Relaxed structures from a DFT study of interstitial O near the interface of Hf0.5Zr0.5O2/SiO2 on Si(001)

They can include metastable forms and reference structures, such as a clean host or a free molecule. Learned potentials proposed many of the starting structures, and made any amorphous part.

A periodic cell (H4Hf17O131Si122Zr16, charge -1, net moment 1 μB), relaxed in HSE06:
290
Lattice="10.8885 0 0 0 10.8885 0 1.0861 -0.355 38.0228" pbc="T T T"
O 3.02 8.274 0.004
O 2.856 2.733 0.243
Si 4.034 3.855 0.286
O 8.318 8.124 0.293
Si 9.468 9.266 0.257
Si 1.596 1.725 0.43
Si 2.011 7.048 0.353
Si 4.114 9.4 0.435
Si 7.203 6.97 0.501
Si 7.51 1.797 0.566
Si 9.182 3.575 0.625
Si 2.835 0.056 1.643
Si 0.249 8.142 1.552
Si 8.487 0.021 1.724
Si 5.678 2.784 1.673
Si 3.026 5.466 1.729
Si 8.309 5.381 1.818
Si 5.636 8.195 1.761
Si 0.098 2.757 1.874
Si 4.276 1.384 2.99
Si 9.789 6.795 3
Si 1.529 9.528 3.004
Si 1.561 4.158 3.071
Si 4.337 6.805 3.134
Si 7.039 9.574 3.051
Si 9.778 1.292 3.206
Si 6.924 4.105 3.172
Si 5.632 0.027 4.396
Si 2.926 2.741 4.391
Si 2.909 8.19 4.399
Si 8.405 8.165 4.38
Si 8.345 2.707 4.455
Si 0.212 5.486 4.45
Si 5.637 5.467 4.547
Si 0.253 10.831 4.504
Si 1.6 1.371 5.792
Si 6.978 1.363 5.791
Si 4.246 4.083 5.813
Si 9.73 4.091 5.781
Si 1.565 6.843 5.787
Si 7.053 6.835 5.808
Si 4.283 9.544 5.767
Si 9.732 9.495 5.804
Si 8.358 -0.004 7.125
Si 0.206 2.724 7.142
Si 2.904 5.473 7.149
Si 5.656 8.189 7.147
Si 2.946 0.016 7.168
Si 5.63 2.727 7.151
Si 8.386 5.446 7.172
Si 11.09 8.156 7.175
Si 4.306 1.376 8.53
Si 9.709 1.36 8.485
Si 1.552 4.113 8.494
Si 6.991 4.08 8.504
Si 4.288 6.811 8.501
Si 9.737 6.804 8.54
Si 1.565 9.528 8.505
Si 7.019 9.546 8.507
Si 11.049 -0.024 9.842
Si 2.942 2.782 9.843
Si 5.684 0.019 9.88
Si 8.333 2.701 9.867
Si 5.64 5.442 9.873
Si 11.088 5.437 9.892
Si 2.945 8.184 9.873
Si 8.359 8.175 9.881
Si 1.553 1.379 11.08
Si 9.67 4.082 11.199
Si 1.575 6.817 11.217
Si 6.981 6.818 11.222
Si 4.349 9.535 11.216
Si 7.011 1.351 11.3
Si 4.303 4.098 11.274
Si 9.692 9.532 11.269
Si 2.963 0.099 12.425
Si 11.042 2.647 12.445
Si 2.953 5.51 12.607
Si 8.329 5.465 12.583
Si 5.679 8.173 12.65
Si 11.093 8.164 12.581
Si 8.312 -0.054 12.709
Si 5.654 2.722 12.671
Si 1.506 4.049 13.702
Si 1.661 9.596 13.726
Si 9.767 1.308 13.929
Si 9.722 6.811 13.94
Si 4.259 1.324 13.972
Si 6.991 4.127 14.012
Si 4.25 6.901 14.046
Si 6.994 9.465 14.176
Si 2.577 2.544 15.102
Si 10.922 5.177 15.096
Si 0.545 0.154 15.17
Si 8.69 2.962 15.181
Si 3.267 8.751 15.207
Si 5.08 10.39 15.253
Si 5.825 5.741 15.355
Si 8.239 7.822 15.503
O 1.537 1.378 15.554
O 9.814 4.072 15.609
O 7.038 6.753 15.737
H 0.805 5.777 16.2
O 2.887 3.409 16.418
O 8.086 2.208 16.466
O 11.215 10.199 16.54
O 2.465 8.577 16.632
H 5.362 -0.089 16.655
O 5.09 5.375 16.738
O 8.927 8.041 16.956
Si 1.297 9.311 17.534
O 6.415 3.525 17.904
Si 7.805 2.694 18.008
Si 2.491 3.392 18.01
O 10.025 5.883 18.061
O 0.998 4 18.216
Si 5.268 4.627 18.179
O 11.232 8.206 18.197
Si 9.788 7.468 18.251
O 9.165 3.458 18.433
O 2.582 1.865 18.474
O 3.772 4.179 18.632
O 2.052 10.212 18.617
O 7.439 1.404 18.846
Si 10.406 4.47 18.815
O 5.867 5.574 19.321
Si 2.036 0.719 19.476
O 9.01 7.767 19.631
O 11.372 1.08 19.754
O 6.574 10.06 19.915
Si 7.459 0.515 20.203
O 9.044 0.163 20.392
O 10.491 4.636 20.377
O 2.91 0.644 20.801
Si 6.288 5.219 20.872
Si 10.338 0.913 20.978
O 7.701 4.507 21.067
Si 9.184 7.955 21.255
Hf 5.958 8.809 21.307
O 6.961 1.307 21.491
O 5.179 4.18 21.459
O 6.294 6.69 21.54
O 10.367 8.893 21.627
O 3.225 5.823 21.711
O 10.003 2.305 21.752
O 4.104 8.287 21.86
O 7.833 8.563 22.001
Zr 9.444 4.3 22.065
O 9.231 6.546 22.072
O 2.742 3.231 22.168
Si 3.81 4.418 22.249
O 1.528 7.713 22.245
O 11.066 0.241 22.259
Si 3.009 7.248 22.427
O 5.588 10.207 22.646
Hf 3.011 1.123 22.746
O 11.126 4.779 23.225
Zr 0.692 9.296 23.169
O 2.62 10.023 23.23
Hf 6.825 0.854 23.45
Zr 7.553 6.815 23.422
O 4.745 1.874 23.559
O 1.44 1.852 23.659
O 8.481 2.776 23.653
O 8.613 0.222 23.763
Hf 10.203 1.464 23.838
O 6.389 5.143 23.812
O 3.775 4.622 23.896
O 8.76 5.19 24.065
O 3.348 7.258 24.089
Hf 1.727 3.81 24.188
O 5.839 7.714 24.156
Zr 4.421 9.322 24.19
O 10.95 -0.215 24.834
Zr 10.444 6.145 24.756
O 8.75 7.636 24.847
O 11.501 7.913 24.757
Zr 7.47 3.837 25.048
Hf 4.978 5.982 25.01
O 6.046 10.308 25.048
O 3.556 0.344 25.168
O 10.95 3.033 25.302
O 6.705 1.841 25.363
O 1.365 5.519 25.48
Zr 4.554 2.221 25.581
O 2.691 3 25.877
O 5.519 4.082 25.982
Hf 2.145 7.369 26.087
O 3.693 8.805 26.105
O 6.735 6.295 26.334
O 3.745 6.094 26.587
O 9.781 6.067 26.642
O 8.703 9.803 26.571
Zr 6.937 -0.16 26.733
Hf 8.326 7.663 26.825
Hf 10.614 10.499 26.785
O 7.949 3.803 27.01
O 1.305 9.157 26.996
Zr 3.079 10.543 26.989
O 1.502 0.834 27.098
O 9.938 1.497 27.137
Hf 0.917 2.757 27.125
O 4.77 1.011 27.332
O 6.596 8.897 27.62
Zr 6.499 4.994 27.94
O 1.838 6.864 28.119
O 9.97 7.954 28.118
O 7.265 1.214 28.208
O 10.395 3.966 28.257
Hf 8.871 2.569 28.427
O 2.24 3.782 28.377
Zr 3.351 5.497 28.541
O 4.896 3.778 28.577
O 8.031 6.207 28.62
Hf 9.97 5.916 28.767
O 5.183 6.503 28.901
O 2.793 9.679 29.003
O 10.628 10.356 28.952
Zr 11.714 8.557 29.055
Zr 5.582 1.945 29.183
Hf 5.794 8.408 29.42
O 0.859 1.926 29.548
O 7.271 3.494 29.49
O 5.39 10.506 29.678
O 3.72 1.527 29.936
O 11.039 6.968 30.223
O 9.188 1.872 30.346
Hf 2.349 2.989 30.255
O 2.867 5.137 30.453
O 7.377 8.26 30.467
Zr 10.854 0.506 30.647
Hf 3.619 10.394 30.595
O 9.543 4.628 30.879
O 4.48 8.531 31.019
O 0.892 9.38 30.996
O 5.846 2.488 31.332
Zr 7.907 3.237 31.445
O 1.996 0.848 31.708
O 1.083 3.706 31.774
Si 7.709 8.456 32.023
O 3.524 3.407 32.14
Si 10.594 4.496 32.074
O 7.097 4.946 32.199
Hf 11.15 7.867 32.183
O 2.41 7.236 32.347
O 9.166 7.908 32.319
O 9.879 0.145 32.407
O 7.452 9.998 32.425
Zr 2.517 5.204 32.515
Si 4.837 2.617 32.589
O 11.231 5.827 32.722
O 7.81 1.758 32.789
O 3.255 9.859 32.836
O 6.532 7.624 32.871
Si 8.407 0.287 33.022
Hf 4.086 7.978 33.003
Si 2.77 0.487 33.091
O 4.266 1.164 33.053
O 4.762 5.979 33.064
O 9.839 3.592 33.232
Si 6.405 5.975 33.184
O 5.425 3.338 33.949
O 11.215 8.703 34.029
O 1.942 0.799 34.422
O 2.443 5.235 34.511
O 7.212 5.866 34.619
O 8.263 0.081 34.66
Si 10.02 3.447 34.856
O 3.454 7.656 34.923
O 11.534 2.895 35.266
O 8.843 2.512 35.429
O 9.295 7.461 35.398
Si 10.792 8.136 35.444
Si 1.976 1.954 35.547
O 3.502 2.542 35.502
Si 5.12 2.81 35.453
O 9.648 4.906 35.451
Si 2.482 6.496 35.502
Si 7.829 1.264 35.647
O 6.222 1.61 35.648
Si 8.505 6.064 35.568
O 11.876 7.023 35.892
O 5.436 3.807 36.731
O 10.805 9.228 36.709
O 1.89 1.247 37.024
O 2.916 5.91 36.986
O 7.87 6.015 37.084
O 8.138 0.79 37.172
H 10.78 3.67 37.343
H 5.848 9.617 37.252

A periodic cell (H4Hf17O130Si122Zr16), relaxed in r2SCAN:
289
Lattice="10.8885 0 0 0 10.8885 0 1.0861 -0.355 38.0228" pbc="T T T"
O 2.836 2.737 0.141
O 8.296 8.124 0.196
Si 4.018 3.858 0.286
Si 9.448 9.272 0.263
Si 1.577 1.734 0.411
Si 1.99 7.049 0.377
Si 4.085 9.393 0.418
Si 7.187 6.974 0.492
Si 7.494 1.801 0.573
Si 9.162 3.58 0.604
Si 0.222 8.143 1.54
Si 2.805 0.055 1.613
Si 8.464 0.02 1.715
Si 5.653 2.78 1.653
Si 3.01 5.462 1.722
Si 5.612 8.193 1.737
Si 0.081 2.761 1.848
Si 8.288 5.386 1.795
Si 4.245 1.38 2.977
Si 9.76 6.795 2.997
Si 1.504 9.532 2.995
Si 7.009 9.573 3.043
Si 1.535 4.158 3.068
Si 4.319 6.806 3.128
Si 9.759 1.297 3.195
Si 6.901 4.107 3.156
Si 5.599 0.024 4.381
Si 2.898 2.737 4.376
Si 8.317 2.707 4.439
Si 0.184 5.487 4.439
Si 2.882 8.189 4.384
Si 8.374 8.164 4.367
Si 5.616 5.465 4.534
Si 0.227 10.833 4.493
Si 1.573 1.371 5.789
Si 6.944 1.365 5.78
Si 4.217 4.081 5.802
Si 9.698 4.092 5.775
Si 1.534 6.846 5.781
Si 7.025 6.836 5.805
Si 4.25 9.543 5.763
Si 9.7 9.496 5.796
Si 8.323 -0.004 7.109
Si 5.593 2.724 7.143
Si 11.062 2.724 7.13
Si 2.871 5.469 7.133
Si 5.623 8.188 7.136
Si 2.913 0.014 7.162
Si 8.354 5.447 7.166
Si 11.057 8.155 7.166
Si 4.266 1.375 8.535
Si 9.675 1.355 8.476
Si 1.518 4.112 8.488
Si 6.956 4.077 8.498
Si 4.25 6.809 8.491
Si 9.704 6.805 8.542
Si 1.528 9.528 8.505
Si 6.982 9.551 8.498
Si 11.011 -0.022 9.839
Si 2.891 2.776 9.845
Si 5.645 0.015 9.877
Si 8.299 2.693 9.852
Si 5.598 5.439 9.857
Si 11.054 5.43 9.888
Si 2.905 8.177 9.862
Si 8.324 8.188 9.869
Si 1.496 1.382 11.105
Si 9.638 4.062 11.195
Si 1.537 6.814 11.219
Si 6.939 6.828 11.196
Si 4.298 9.534 11.214
Si 6.979 1.347 11.296
Si 4.258 4.098 11.267
Si 9.655 9.542 11.276
Si 2.911 0.088 12.426
Si 10.977 2.635 12.486
Si 8.291 5.47 12.526
Si 5.612 2.718 12.648
Si 2.908 5.501 12.609
Si 5.631 8.164 12.632
Si 11.057 8.167 12.576
Si 8.279 -0.043 12.724
Si 1.466 4.038 13.726
Si 1.606 9.597 13.757
Si 9.675 6.793 13.906
Si 4.228 1.316 13.961
Si 9.691 1.315 14.024
Si 6.949 4.153 13.958
Si 4.208 6.894 14.049
Si 6.947 9.457 14.161
Si 2.552 2.518 15.088
Si 10.873 5.181 15.088
Si 0.504 0.152 15.21
Si 8.602 3.038 15.194
Si 3.241 8.747 15.2
Si 5.045 10.384 15.247
Si 5.79 5.73 15.326
Si 8.182 7.795 15.438
O 1.509 1.373 15.607
O 9.762 4.101 15.688
O 6.989 6.736 15.807
H 0.753 5.807 16.189
O 2.897 3.337 16.446
O 7.837 2.477 16.52
O 11.223 10.224 16.627
H 5.315 -0.095 16.655
O 5.056 5.279 16.714
O 2.476 8.571 16.668
O 8.943 8.026 16.88
Si 1.308 9.29 17.553
Si 2.491 3.289 18.011
Si 7.74 2.861 18.084
O 10.017 5.868 18.09
Si 5.146 4.744 18.228
Si 9.781 7.47 18.161
O 11.232 8.177 18.216
O 1.001 3.918 18.255
O 6.507 3.879 18.351
O 2.622 1.779 18.546
O 9.186 3.431 18.543
O 3.737 4.082 18.684
O 2.055 10.119 18.728
Si 10.433 4.455 18.789
O 7.37 1.525 18.873
O 5.273 5.919 19.347
Si 2.063 0.641 19.535
O 8.943 7.818 19.523
O 11.405 1.065 19.798
O 6.556 10.197 19.951
Si 7.463 0.644 20.211
O 9.032 0.205 20.392
O 10.496 4.644 20.38
O 2.88 0.554 20.924
Si 5.093 5.749 20.943
Si 10.356 0.891 20.987
Si 9.093 7.844 21.129
Hf 5.981 8.965 21.332
O 7.044 1.442 21.539
O 5.315 4.22 21.496
O 3.593 6.062 21.509
O 6.142 6.813 21.538
O 10.33 8.604 21.704
O 10.076 2.295 21.8
O 8.926 6.326 21.774
O 4.138 8.506 22.039
O 7.829 8.544 21.97
Zr 9.706 4.313 22.136
O 11.022 0.132 22.26
O 2.902 3.129 22.287
O 1.603 7.624 22.276
Si 3.12 7.303 22.441
Si 4.378 3.653 22.688
O 5.571 10.407 22.658
Hf 3.03 1 22.864
O 11.288 4.829 23.144
Zr 11.537 9.188 23.19
O 4.936 2.271 23.43
Zr 7.588 6.805 23.39
O 2.543 9.966 23.387
Hf 6.959 0.906 23.494
O 8.679 0.137 23.692
O 1.44 1.812 23.669
O 8.512 2.703 23.705
O 6.468 5.12 23.786
Hf 10.251 1.397 23.865
O 3.888 4.631 23.922
O 8.879 5.164 24.008
O 3.435 7.226 24.102
Hf 1.846 3.799 24.172
O 5.925 7.733 24.181
Zr 4.51 9.333 24.174
O 8.817 7.579 24.838
O 11.53 7.846 24.806
O 10.951 10.618 24.847
Zr 10.504 6.072 24.887
O 3.784 0.499 24.965
Hf 5.065 6.007 25.026
O 6.189 10.273 25.034
Zr 7.557 3.841 25.086
O 11 3.135 25.27
O 6.726 1.843 25.399
O 1.491 5.492 25.484
Zr 4.642 2.277 25.768
O 2.755 3.006 25.858
O 5.598 4.114 25.973
Hf 2.23 7.376 26.084
O 3.742 8.872 26.073
O 6.831 6.256 26.315
O 3.852 6.142 26.59
O 8.732 9.771 26.59
O 9.811 6.006 26.707
Zr 6.937 -0.234 26.795
Hf 8.369 7.639 26.85
Hf 10.629 10.487 26.812
O 1.542 0.855 26.981
O 8.025 3.786 27.027
O 1.345 9.157 26.977
Zr 3.087 10.546 26.996
O 9.976 1.509 27.084
Hf 0.933 2.783 27.125
O 4.794 0.935 27.341
O 6.612 8.814 27.621
Zr 6.552 4.967 27.977
O 1.923 6.881 28.101
O 10.005 7.927 28.135
O 7.322 1.199 28.213
O 2.292 3.757 28.342
O 10.442 3.957 28.273
Hf 8.93 2.538 28.463
O 4.949 3.68 28.485
Zr 3.388 5.476 28.55
O 8.051 6.222 28.644
Hf 9.981 5.883 28.874
O 5.243 6.438 28.925
O 2.842 9.749 28.945
O 10.662 10.354 28.939
Zr 0.864 8.538 29.064
Zr 5.662 1.915 29.268
O 0.898 1.905 29.465
O 7.332 3.494 29.496
Hf 5.818 8.359 29.454
O 5.46 10.502 29.697
O 3.76 1.522 29.921
O 11.116 6.946 30.223
Hf 2.366 2.967 30.255
O 9.257 1.886 30.364
O 2.914 5.106 30.43
O 7.411 8.223 30.463
Hf 3.664 10.394 30.598
Zr 10.91 0.501 30.672
O 9.58 4.697 30.817
O 4.466 8.507 30.974
O 0.95 9.377 30.988
O 5.871 2.517 31.33
Zr 7.952 3.256 31.502
O 2.015 0.875 31.672
O 1.078 3.702 31.733
Si 10.607 4.524 32.044
Si 7.737 8.428 32.031
O 3.525 3.378 32.129
O 7.1 4.973 32.15
Hf 11.194 7.881 32.233
O 2.428 7.23 32.331
O 9.2 7.873 32.292
O 9.904 0.127 32.399
O 7.485 9.978 32.394
Si 4.854 2.614 32.599
Zr 2.546 5.19 32.55
O 7.814 1.723 32.75
O 11.249 5.833 32.726
O 3.248 9.853 32.782
O 6.529 7.622 32.858
Si 8.425 0.262 33.028
O 4.301 1.129 32.984
O 4.756 5.967 33.032
Hf 4.087 7.973 33.036
Si 2.784 0.49 33.072
O 9.782 3.611 33.146
Si 6.403 5.967 33.179
O 5.446 3.346 33.933
O 11.219 8.738 34.023
O 1.944 0.793 34.383
O 2.457 5.224 34.512
O 8.262 0.069 34.649
O 7.206 5.846 34.593
Si 9.996 3.451 34.808
O 3.436 7.639 34.897
O 11.521 2.897 35.147
O 8.804 2.519 35.338
O 9.275 7.477 35.328
O 3.492 2.555 35.41
O 9.653 4.923 35.368
Si 10.768 8.156 35.45
Si 1.965 1.965 35.517
Si 5.118 2.82 35.458
Si 2.461 6.483 35.53
Si 7.816 1.26 35.645
O 6.205 1.595 35.603
Si 8.502 6.071 35.558
O 11.842 7.005 35.823
O 5.435 3.823 36.707
O 10.805 9.239 36.692
O 1.863 1.273 36.98
O 2.882 5.901 36.99
O 8.15 0.801 37.148
O 7.87 6.002 37.053
H 5.819 9.611 37.23
H 10.734 3.642 37.295
O 4.083 7.907 37.968
